crystal	symmetry	system	method	remark	result
IrPtRh₂	P4/mmm	Au_Rh, 1 in 16	r2SCAN meta-GGA	-	mean density of states in a window of roughly ±0.4 eV centred on EF 1.179 states/eV per atom
TaW₇	Pm3̄	-	SevenNet-0 (machine-learned potential)	-	E_f -0.13 eV/atom
SrMg2Pt	R3m	-	DFT (PBEsol)	-	bulk modulus K 41 GPa
MgHf2S4	C2/m	(001) surface, 5.5 Å film	mBEEF	doubtful: it includes the strain energy of another functional's geometry	E_surf 1.53 J/m²